Computed values

HSE06 on r²SCAN geometries predicts that an O atom (bonded to 1 In, 2 Ga and 1 Zn; 3.49 Å from the defect) at interstitial H (charge +1; as a hydroxyl; nearest metals Ga at 2.5 Å, In at 2.7 Å, Ga at 2.8 Å, In at 3.1 Å and Ga at 3.2 Å) in amorphous oxide with a metal composition of In:Ga:Zn = 1:4:1 (remark: such values missed their lab check; a learned potential made the glass) has a ¹⁷O quadrupolar coupling constant C_Q of -3.48 MHz.

LAK on r²SCAN geometries gives an O atom (bonded to 3 Ga; 3.89 Å from the defect) at an O vacancy holding two H (charge +2; as one H on metal and a hydroxyl; the missing O was bonded to 3 Ga; nearest metals Ga at 1.8 Å, Ga at 1.8 Å, Ga at 2.6 Å, Ga at 3.1 Å and Ga at 3.5 Å) in amorphous Ga$_{2}$O$_{3}$ (remark: such values missed their lab check; a learned potential made the glass) a ¹⁷O quadrupolar coupling constant C_Q of 4.14 MHz.

LAK on r²SCAN geometries gives an O atom (neighbours Ga at 1.84 Å (which has 4 O), Zn at 1.84 Å (3 O), Zn at 1.90 Å (4 O); 3.41 Å from the defect) at an O vacancy holding one H (charge +1; as H on metal; the missing O was bonded to 4 Zn; nearest metals Zn at 1.7 Å, Zn at 2.1 Å, Zn at 2.8 Å, Zn at 3.2 Å and Zn at 3.6 Å) in gallium zinc oxide (amorphous, 1 Ga per 5 Zn) (remark: such values missed their lab check; a learned potential made the glass; includes a lasting rearrangement of the glass) a ¹⁷O quadrupolar coupling constant C_Q of 5.75 MHz and a η$_{Q}$ of 0.18.

r2SCAN meta-GGA gives an O atom (bonded to 3 Ga; 2.93 Å from the defect) at interstitial H (charge -1; as H on metal; nearest metals Ga at 1.8 Å, In at 2.0 Å, Ga at 2.8 Å, Ga at 3.0 Å and Ga at 3.2 Å) in amorphous In-Ga-Zn oxide (In:Ga:Zn = 2:3:1) (remark: such values missed their lab check; a learned potential made the glass; usually not the lowest form at this charge) a ¹⁷O quadrupolar coupling constant C_Q of 6.15 MHz and a η$_{Q}$ of 0.47.

HSE06 on r²SCAN geometries gives an O atom (bonded to 1 In, 1 Ga and 2 Zn; 2.83 Å from the defect) at an O vacancy holding two H (charge +2; as one H on metal and a hydroxyl; the missing O was bonded to 3 In and 1 Zn; nearest metals In at 2.1 Å, In at 2.1 Å, In at 2.6 Å, Zn at 2.7 Å and Ga at 3.2 Å) in a-InGaZnO$_{4}$ (cooling rate 3 K/ps) (remark: such values missed their lab check; a learned potential made the glass) a ¹⁷O quadrupolar coupling constant C_Q of 2.47 MHz.

r2SCAN meta-GGA predicts that an O atom (bonded to 2 In and 2 Zn; to 2 In and 1 Zn without the defect; 3.66 Å from the defect) at an O vacancy holding one H (charge +1; as H on metal; the missing O was bonded to 2 In and 2 Zn; nearest metals Zn at 1.8 Å, In at 2.1 Å, In at 2.5 Å, Zn at 2.6 Å and In at 3.1 Å) in amorphous oxide with a metal composition of In:Ga:Zn = 3:1:2 (remark: such values missed their lab check; a learned potential made the glass) has a ¹⁷O quadrupolar coupling constant C_Q of -3.12 MHz and a η$_{Q}$ of 0.74.

LAK on r²SCAN geometries predicts that an O atom (of a hydroxyl; neighbours Zn at 1.99 Å (which has 4 O), Zn at 2.02 Å (4 O), Zn at 2.14 Å (4 O); H at 0.966 Å; 0.97 Å from the defect) at interstitial H (charge -1; as a hydroxyl; nearest metals Zn at 2.5 Å, Zn at 2.5 Å, Zn at 2.5 Å, Ga at 3.2 Å and Ga at 3.2 Å) in amorphous oxide with a metal composition of In:Ga:Zn = 1:2:1 (remark: such values missed their lab check; a learned potential made the glass; metals trap two of the electrons, and in HSE06 such forms are almost never as stable as charge +1; includes a lasting rearrangement of the glass) has a ¹⁷O quadrupolar coupling constant C_Q of -6.77 MHz and a η$_{Q}$ of 0.21.

HSE06 on r²SCAN geometries predicts that an O atom (bonded to 3 In and 1 Zn; 3.79 Å from the defect) at an O vacancy holding one H (charge -1; as H on metal; the missing O was bonded to 2 In, 1 Ga and 1 Zn; nearest metals Zn at 1.8 Å, In at 1.8 Å, Zn at 2.5 Å, In at 2.7 Å and In at 3.5 Å) in amorphous oxide with a metal composition of In:Ga:Zn = 4:1:1 (remark: such values missed their lab check; a learned potential made the glass; it may ionize in a larger cell; metals trap two of the electrons, and in HSE06 such forms are almost never as stable as charge +1; the sign means little, as η is near 1) has a ¹⁷O quadrupolar coupling constant C_Q of 3.06 MHz.

LAK on r²SCAN geometries gives an O atom (neighbours Zn at 1.88 Å (which has 3 O), Zn at 2.11 Å (4 O), In at 2.15 Å (6 O), In at 2.21 Å (6 O); 2.75 Å from the defect) at an O vacancy holding one H (charge +1; as H on metal; the missing O was bonded to 1 Ga and 2 Zn; nearest metals Zn at 1.9 Å, Ga at 1.9 Å, Zn at 2.3 Å, Zn at 3.5 Å and In at 3.6 Å) in amorphous oxide with a metal composition of In:Ga:Zn = 1:1:4 (remark: such values missed their lab check; a learned potential made the glass) a ¹⁷O quadrupolar coupling constant C_Q of -1.62 MHz and a η$_{Q}$ of 0.88.

LAK on r²SCAN geometries gives an O atom (bonded to 2 In, 1 Ga and 1 Zn; 3.83 Å from the defect) at interstitial H (charge -1; as a hydroxyl; nearest metals In at 2.6 Å, In at 2.6 Å, Ga at 2.6 Å, In at 3.0 Å and In at 3.1 Å) in amorphous oxide with a metal composition of In:Ga:Zn = 2:1:1 (remark: such values missed their lab check; a learned potential made the glass; it may ionize in a larger cell; metals trap two of the electrons, and in HSE06 such forms are almost never as stable as charge +1; includes a lasting rearrangement of the glass; the sign means little, as η is near 1) a ¹⁷O quadrupolar coupling constant C_Q of 4.12 MHz.

LAK on r²SCAN geometries gives an O atom (of a hydroxyl; neighbours Zn at 2.04 Å (which has 5 O), In at 2.23 Å (6 O), In at 2.38 Å (7 O); H at 0.970 Å; 0.97 Å from the defect) at interstitial H (charge +1; as a hydroxyl; nearest metals In at 2.5 Å, In at 2.7 Å, In at 2.7 Å, In at 2.7 Å and Zn at 2.7 Å) in amorphous oxide with a metal composition of In:Ga:Zn = 2:2:1 (remark: such values missed their lab check; a learned potential made the glass; includes a lasting rearrangement of the glass) a ¹⁷O quadrupolar coupling constant C_Q of -7.19 MHz and a η$_{Q}$ of 0.23.

r2SCAN meta-GGA predicts that an O atom (bonded to 2 In and 1 Zn at 2.03 to 2.21 Å) in amorphous oxide with a metal composition of In:Ga:Zn = 4:2:3 (no defects, quench #6) (remark: such values missed their lab check; a learned potential made the glass) has a ¹⁷O quadrupolar coupling constant C_Q of -3.55 MHz and a η$_{Q}$ of 0.44.

LAK on r²SCAN geometries predicts that an O atom (bonded to 2 In and 2 Zn; 2.95 Å from the defect) at interstitial H (charge -1; as H on metal; nearest metals Zn at 1.7 Å, Zn at 1.7 Å, Ga at 2.6 Å, Zn at 2.7 Å and Ga at 3.0 Å) in amorphous oxide with a metal composition of In:Ga:Zn = 1:3:6 (remark: such values missed their lab check; a learned potential made the glass; usually not the lowest form at this charge) has a ¹⁷O quadrupolar coupling constant C_Q of 2.43 MHz.

HSE06 on r²SCAN geometries predicts that an O atom (bonded to 2 Ga and 1 Zn; 2.84 Å from the defect) at an O vacancy holding one H (charge -1; as H on metal; the missing O was bonded to 3 Ga; nearest metals Ga at 1.4 Å, In at 2.1 Å, Zn at 2.4 Å, Ga at 3.3 Å and Ga at 3.4 Å) in amorphous oxide with a metal composition of In:Ga:Zn = 1:3:2 (remark: such values missed their lab check; a learned potential made the glass; metals trap two of the electrons, and in HSE06 such forms are almost never as stable as charge +1) has a ¹⁷O quadrupolar coupling constant C_Q of 5.50 MHz.

r2SCAN meta-GGA gives an O atom (bonded to 3 In and 1 Ga; 2.77 Å from the defect) at an O vacancy holding one H (charge +1; as H on metal; the missing O was bonded to 3 In and 1 Ga; nearest metals Ga at 2.1 Å, In at 2.2 Å, In at 2.3 Å, In at 2.6 Å and Zn at 3.6 Å) in amorphous oxide with a metal composition of In:Ga:Zn = 3:2:1 (remark: such values missed their lab check; a learned potential made the glass; the sign means little, as η is near 1) a ¹⁷O quadrupolar coupling constant C_Q of 1.87 MHz and a η$_{Q}$ of 0.90.

r2SCAN meta-GGA predicts that an O atom (bonded to 1 In and 3 Zn; 3.04 Å from the defect) at an O vacancy (charge +2; the missing O was bonded to 2 In and 2 Zn; nearest metals Zn at 2.0 Å, Zn at 2.4 Å, In at 2.4 Å, In at 2.7 Å and Zn at 3.0 Å) in amorphous In-Ga-Zn oxide (In:Ga:Zn = 5:1:6) (remark: such values missed their lab check; a learned potential made the glass) has a ¹⁷O quadrupolar coupling constant C_Q of -2.13 MHz and a η$_{Q}$ of 0.58.

HSE06 on r²SCAN geometries predicts that an O atom (bonded to 3 In and 1 Zn; 2.45 Å from the defect) at an O vacancy holding one H (charge +1; as H on metal; the missing O was bonded to 2 In and 2 Zn; nearest metals In at 2.1 Å, In at 2.3 Å, Zn at 2.5 Å, Zn at 3.1 Å and In at 3.7 Å) in amorphous oxide with a metal composition of In:Ga:Zn = 2:1:2 (remark: such values missed their lab check; a learned potential made the glass) has a ¹⁷O quadrupolar coupling constant C_Q of 2.48 MHz.

HSE06 on r²SCAN geometries gives an O atom (bonded to 3 In and 1 Ga; 2.71 Å from the defect) at an O vacancy holding two H (charge +2; as one H on metal and a hydroxyl; the missing O was bonded to 1 In and 2 Ga; nearest metals Ga at 1.7 Å, Ga at 2.2 Å, In at 2.4 Å, In at 3.2 Å and Ga at 3.4 Å) in indium gallium oxide (amorphous, 3 In per 1 Ga) (remark: such values missed their lab check; a learned potential made the glass; includes a lasting rearrangement of the glass) a ¹⁷O quadrupolar coupling constant C_Q of 2.13 MHz.

HSE06 on r²SCAN geometries predicts that an O atom (bonded to 3 In; 3.70 Å from the defect) at an O vacancy (charge 0; the missing O was bonded to 3 In; nearest metals In at 1.7 Å, In at 2.0 Å, In at 2.6 Å, In at 3.8 Å and In at 3.8 Å) in amorphous In$_{2}$O$_{3}$ (remark: such values missed their lab check; a learned potential made the glass; it may ionize in a larger cell) has a ¹⁷O quadrupolar coupling constant C_Q of 5.29 MHz.

HSE06 on r²SCAN geometries predicts that an O atom (bonded to 2 In and 2 Zn at 2.04 to 2.22 Å) in amorphous In-Zn oxide (In:Zn = 2:1) (defect-free, quenched sample 1) (remark: such values missed their lab check; a learned potential made the glass) has a ¹⁷O quadrupolar coupling constant C_Q of 3.83 MHz.

LAK on r²SCAN geometries gives an O atom (bonded to 3 In at 2.01 to 2.15 Å) in amorphous oxide with a metal composition of In:Ga:Zn = 3:1:1 (no defects, quench #4) (remark: such values missed their lab check; a learned potential made the glass) a ¹⁷O quadrupolar coupling constant C_Q of 5.36 MHz.

r2SCAN meta-GGA predicts that an O atom (bonded to 3 In; 3.03 Å from the defect) at an O vacancy holding one H (charge -1; as H on metal; the missing O was bonded to 3 In and 1 Zn; nearest metals In at 1.7 Å, In at 2.0 Å, In at 2.3 Å, In at 3.5 Å and In at 3.9 Å) in amorphous In-Ga-Zn oxide (In:Ga:Zn = 10:1:1) (remark: such values missed their lab check; a learned potential made the glass; it may ionize in a larger cell; metals trap two of the electrons, and in HSE06 such forms are almost never as stable as charge +1) has a ¹⁷O quadrupolar coupling constant C_Q of 2.80 MHz and a η$_{Q}$ of 0.35.

LAK on r²SCAN geometries gives an O atom (bonded to 1 In and 2 Ga; 2.95 Å from the defect) at an O vacancy holding one H (charge -1; as H on metal; the missing O was bonded to 2 In, 1 Ga and 1 Zn; nearest metals Ga at 2.0 Å, In at 2.2 Å, In at 2.2 Å, Zn at 2.3 Å and In at 3.4 Å) in amorphous oxide with a metal composition of In:Ga:Zn = 5:1:3 (remark: such values missed their lab check; a learned potential made the glass; it may ionize in a larger cell; metals trap two of the electrons, and in HSE06 such forms are almost never as stable as charge +1) a ¹⁷O quadrupolar coupling constant C_Q of 5.21 MHz.